Task: estimate the HISS result for interstitial O in amorphous In-Ga-Zn-O with an In:Ga:Zn atomic ratio of 5:1:3 (Fermi level at the CBM, chemical potential set by ½O2, site forming a peroxide-type O–O dimer in the 0 charge state, one atom with bond lengths of 2.03 Å to Zn and 2.18 and 2.65 Å to In, the other 2.10 and 2.16 Å to In) (remark: a learned potential made the glass; not checked against measurements, and a related check on crystals missed; a single hole may be bound too weakly; one site in one model).
Answer: E_f (q = -1) 0.25 eV

Task: estimate the CCSD(T) with measured sublimation enthalpies result for the reaction Ru(C2H5)Cp(CO)2(g) + 16/3 O3(g) → Ru(s) + 9 CO2(g) + 5 H2(g).
Answer: enthalpy of reaction at 298 K -42.40 eV